We ran r2SCAN meta-GGA on Ca2LaCu6 (space group P6/mmm, hexagonal) and found that its R(450 nm) is 49 %, its R(550 nm) is 53 %, its R(633 nm) is 66 % and its R(650 nm) is 68 %.